crystal	symmetry	functional	mean atomic volume [Å3/atom]
TaNiH2	Cmcm	r2SCAN	8.4
Ra2MgF6	I4/mmm	r2SCAN	15.8